When Sr₂PI (R3̄m, no. 166) is calculated with PET-OMAD, quasi-harmonic to first order (on a structure that the potential relaxed and DFT didn't), the mean linear thermal expansion at 300 K by a learned potential is 22.3 10⁻⁶/K, the mean Grüneisen parameter at 300 K by a learned potential is 1.58, the thermal expansion along a at 300 K by a learned potential is 11.0 10⁻⁶/K, the thermal expansion along b at 300 K by a learned potential is 11.0 10⁻⁶/K and the thermal expansion along c at 300 K by a learned potential is 44.9 10⁻⁶/K.